DFT results

gold diantimonide in #58, lattice parameters set to PdSb₂ values by HSE06 → wavenumber of the lowest-lying optical phonon at the Brillouin zone centre (negative if imaginary) 37.83 1/cm
RhHf₃ in #225, lattice parameters set to Nb₃Rh values by PBEsol → wavenumber of the lowest-lying optical phonon at the Brillouin zone centre (negative if imaginary) 146.8 1/cm, EPC constant λ 0.742, electron MFP at 300 K 3.246 nm